Within HSE06+rVV10 on r2SCAN+rVV10 geometries, an Sc adatom on free-standing bicrystalline graphene with a pentagon-heptagon tilt boundary, θ = 21.8° (remark: not checked against measurements) is found to have an out-of-plane migration barrier through the layer from the landing site of 6.21 eV.
Within rev-vdW-DF2, one Hf atom on free-standing monolayer 1H-TaS2 with one Ta vacancy (remark: not checked against measurements; a trap on the path costs more to leave; leaving the opening costs more) is found to have an out-of-plane migration barrier through the layer from the landing site of 0.02 eV.
single Ir adatom on a free-standing h-BN monolayer containing a divacancy was studied in rev-vdW-DF2 on r2SCAN+rVV10 geometries (remark: not checked against measurements; leaving the opening costs more), where its out-of-plane migration barrier through the layer from the landing site equals 0.74 eV.
Within HSE06+rVV10 on r2SCAN+rVV10 geometries, one K atom on suspended single-layer 1H-WS2 with two adjacent S2 double vacancies, each an empty column (remark: not checked against measurements) is found to have an out-of-plane migration barrier through the layer from the landing site of 5.41 eV.
one B atom on free-standing monolayer h-BN with a divacancy was studied in HSE06-D3(BJ) on r2SCAN+rVV10 geometries (remark: r2SCAN+rVV10 missed the one such barrier measured; only between two bound sites, not for getting free; leaving the opening costs more; changing places with one of the sheet's atoms may be far easier; partly strain, at r2SCAN+rVV10's lattice constant), where its sheet-crossing barrier Eb referenced to the landing site equals 0.01 eV.
a single Li atom on unsupported pristine monolayer hexagonal BN at 2% equibiaxial tensile strain was studied in RPBE on r2SCAN+rVV10 geometries (remark: not checked against measurements), where its out-of-plane migration barrier through the layer from the landing site equals 6.22 eV.
a single W atom on free-standing graphene with a mono-H-terminated divacancy (4 rim atoms, one H each) was studied in RPBE on r2SCAN+rVV10 geometries (remark: not checked against measurements; a trap on the path costs more to leave; assumes that the spin changes freely), where its out-of-plane migration barrier through the layer from the landing site equals 0.87 eV.
Within RPBE on r2SCAN+rVV10 geometries, single hafnium atom on free-standing graphene with a triple vacancy (remark: not checked against measurements; leaving the opening costs more) is found to have an out-of-plane migration barrier through the layer from the landing site of 0.09 eV.
Within r2SCAN+rVV10, one Hf atom on free-standing monolayer 1H-WS2 with O in place of one S of the upper face (remark: not checked against measurements) is found to have a penetration barrier from above, relative to the landing site of 3.55 eV and a ΔE‡ for upward passage through the sheet, relative to the landing site on the lower face of 2.07 eV.
V single atom on defective free-standing 1H-MoS2 monolayer with a seven-atom vacancy (1 Mo + its 6 S neighbours) was studied in r2SCAN+rVV10 (remark: not checked against measurements; the empty opening is metastable; the atom falls into the opening, which then holds it; a hop in from further out wasn't calculated; leaving the opening costs more), where its out-of-plane migration barrier through the layer from the landing site equals 0.00 eV.
one molybdenum atom on an unsupported, defect-free monolayer of 1T-TiS2 was studied in rev-vdW-DF2 on r2SCAN+rVV10 geometries (remark: not checked against measurements), where its out-of-plane migration barrier through the layer from the landing site equals 1.10 eV and its through-sheet diffusion barrier from the deepest site equals 1.67 eV.
Within HSE06+rVV10 on r2SCAN+rVV10 geometries, one Bi atom on free-standing monolayer 1H-MoTe2 with two Te vacancies, one in each face and as close as they can be (remark: not checked against measurements; leaving the opening costs more) is found to have an out-of-plane migration barrier through the layer from the landing site of 0.20 eV.
a single Na atom on free-standing monolayer 1H-MoS2 doped with O at both S sites of one column was studied in r2SCAN+rVV10 (remark: not checked against measurements), where its out-of-plane migration barrier through the layer from the landing site equals 7.22 eV.
Within RPBE on r2SCAN+rVV10 geometries, single Ni atom on suspended single-layer 1T-SnS2 with one V_S in the top face (remark: not checked against measurements) is found to have a penetration barrier from above, relative to the landing site of 1.46 eV, a ΔE‡ for upward passage through the sheet, relative to the landing site on the lower face of 2.15 eV and a through-sheet diffusion barrier from the deepest site of 2.15 eV.
Within HSE06+rVV10 on r2SCAN+rVV10 geometries, one Fe atom on free-standing single-layer h-BN with a one-ring hole of six atoms, mono-H-terminated at its 6 rim atoms (remark: not checked against measurements; a lower path may be missing; assumes that the spin changes freely) is found to have an out-of-plane migration barrier through the layer from the landing site of 1.26 eV.
Within rev-vdW-DF2 on r2SCAN+rVV10 geometries, one Fe atom on free-standing 1L 1H-MoS2 with a 21.8°-misoriented 5-7 tilt boundary with S-S bonds (remark: not checked against measurements; a trap on the path costs more to leave; leaving the opening costs more; this method shows no barrier at that structure) is found to have an out-of-plane migration barrier through the layer from the landing site of -0.01 eV.
Within rev-vdW-DF2 on r2SCAN+rVV10 geometries, Re single atom on freestanding graphene with a one-hexagon pore whose 6 edge atoms are singly passivated by F (remark: not checked against measurements; a trap on the path costs more to leave) is found to have an out-of-plane migration barrier through the layer from the landing site of 1.02 eV.
one V atom on free-standing pristine monolayer 1T-PtS2 was studied in rev-vdW-DF2 on r2SCAN+rVV10 geometries (remark: not checked against measurements), where its out-of-plane migration barrier through the layer from the landing site equals 1.70 eV.
one Ag atom on substrate-free monolayer 1H-MoSe2 with an isolated O_Se point defect in the top Se sublayer was studied in rev-vdW-DF2 on r2SCAN+rVV10 geometries (remark: not checked against measurements), where its penetration barrier from above, relative to the landing site equals 4.00 eV and its ΔE‡ for upward passage through the sheet, relative to the landing site on the lower face equals 3.93 eV.
Within r2SCAN+rVV10, single Mn atom on free-standing monolayer 1H-MoSe2 with a V_MoSe3 vacancy complex (one Mo and three neighbouring Se, cut from the upper face) (remark: not checked against measurements; the top is a crossing of two electronic states; assumes that the spin changes freely; leaving the opening costs more) is found to have a penetration barrier from above, relative to the landing site of 0.09 eV and a ΔE‡ for upward passage through the sheet, relative to the landing site on the lower face of 0.02 eV.
single Zr atom on suspended single-layer 1T-SnS2 with one V_S in the top face was studied in RPBE on r2SCAN+rVV10 geometries (remark: not checked against measurements; may not be converged; a trap on the path costs more to leave; from below, a trap on the path costs more to leave; the highest hop lies on one face, not in the crossing), where its penetration barrier from above, relative to the landing site equals 0.50 eV and its ΔE‡ for upward passage through the sheet, relative to the landing site on the lower face equals 1.27 eV.
one Ru atom on free-standing pristine monolayer 1H-WSe2, at 4% biaxial tension was studied in HSE06+rVV10 on r2SCAN+rVV10 geometries (remark: not checked against measurements; a trap on the path costs more to leave), where its out-of-plane migration barrier through the layer from the landing site equals 0.52 eV.
Within r2SCAN+rVV10, one Sc atom on free-standing monolayer h-BN with a single B vacancy whose 3 rim atoms are replaced by O (remark: not checked against measurements) is found to have an out-of-plane migration barrier through the layer from the landing site of 1.89 eV.
isolated Ag atom on a suspended pristine 1H-MoS2 monolayer was studied in rev-vdW-DF2 on r2SCAN+rVV10 geometries (remark: not checked against measurements), where its out-of-plane migration barrier through the layer from the landing site equals 6.41 eV.
Within rev-vdW-DF2 on r2SCAN+rVV10 geometries, one Rh adatom on free-standing 1L 1H-MoS2 with one substitutional Re (Re_Mo) (remark: not checked against measurements) is found to have an out-of-plane migration barrier through the layer from the landing site of 4.16 eV.
one zinc atom on an unsupported, defect-free monolayer of 1T-SnS2 was studied in rev-vdW-DF2 on r2SCAN+rVV10 geometries (remark: not checked against measurements; may not be converged), where its out-of-plane migration barrier through the layer from the landing site equals 3.20 eV.
one Pb atom on free-standing monolayer 1H-NbS2 with one S vacancy in the upper face was studied in rev-vdW-DF2 (remark: not checked against measurements), where its penetration barrier from above, relative to the landing site equals 5.18 eV and its ΔE‡ for upward passage through the sheet, relative to the landing site on the lower face equals 5.18 eV.
one K atom on free-standing graphene with a divacancy whose 4 rim atoms are replaced by N and O in turn was studied in HSE06+rVV10 on r2SCAN+rVV10 geometries (remark: not checked against measurements; the top is a crossing of two electronic states), where its out-of-plane migration barrier through the layer from the landing site equals 4.16 eV.
Within HSE06+rVV10 on r2SCAN+rVV10 geometries, one Ga atom on free-standing monolayer h-BN with a single B vacancy (remark: not checked against measurements; leaving the opening costs more) is found to have an out-of-plane migration barrier through the layer from the landing site of 0.38 eV.
one Ca atom on free-standing graphene with a divacancy was studied in r2SCAN+rVV10 (remark: not checked against measurements), where its out-of-plane migration barrier through the layer from the landing site equals 3.12 eV.
Within RPBE on rev-vdW-DF2 geometries, single Pt atom on freestanding 1H-TaS2 monolayer with an S divacancy formed by removing the top and bottom S atoms of one column (remark: not checked against measurements; leaving the opening costs more) is found to have an out-of-plane migration barrier through the layer from the landing site of 1.25 eV.
single Mg atom on defective monolayer h-BN (free-standing, single B vacancy) was studied in rev-vdW-DF2 on r2SCAN+rVV10 geometries (remark: not checked against measurements; leaving the opening costs more), where its out-of-plane migration barrier through the layer from the landing site equals 1.27 eV.